Task: estimate the PBE0 result for orthorhombic TiPd martensite.
Answer: magnetic moment per atom 0.69 μ_B/atom